First-principles data

formula, system, method, remark, result
film of Al₃Sc(111) on Zr-terminated Zr₂SnC(0001), -, r2SCAN+rVV10, -, work of separation 3.31 J/m²; work of adhesion (at most twice the metal's surface energy) 3.00 J/m²; contact angle 0 degrees; spacing 2.51 Å
Pm-3m NiAl(110) on Fm-3m NbN(100), -, r2SCAN+rVV10, -, work of separation 2.01 J/m²; shortest distance across 1.95 Å; contact potential 1.71 eV
P-4m2 AlInAs₂(100) [zincblende (110)] on R-3m Ba₂NF(10-14), -, r2SCAN+rVV10, -, work of separation 0.84 J/m²; shortest distance across 2.17 Å; interface dipole 2.65 eV
Si₁₋ₓGeₓ (x = 0.8125)/Si₁₋ₓGeₓ (x = 0.5) heterojunction (substrate: Si₀.₁₂₅Ge₀.₈₇₅(001)), -, HSE06 + SOC, -, electron barrier from the first layer into the second -0.329 eV; hole barrier from the first layer into the second 0.184 eV; computed first layer's gap 0.892 eV; computed second layer's gap 0.747 eV
substitutional Zn on the Ge site at the GaAs/Ge(001) interface, 0.78×10¹⁴/cm², r²SCAN, -, segregation energy (from the interior of Ge) -0.79 eV
"a-ZrO₂ with a crystalline Hf₃MoC₄ overlayer, with 4.5 interfacial O atoms per nm²", -, r²SCAN, a learned potential made the glass; this method failed its lab check, effective work function 3.531 eV
R-3 Mo₃Te₄(10-11) on Pnma Co₂Si(100), -, r2SCAN+rVV10, -, work of separation 2.42 J/m²; shortest distance across 2.37 Å; contact potential 1.00 eV
P42/mnm MgF2(110) on Fm-3m TaC(100), -, r2SCAN+rVV10, an idealized interface; this method failed its lab check, inverse interface capacitance with frozen ions -0.3 m²/F; added equivalent oxide thickness with frozen ions -0.1 Å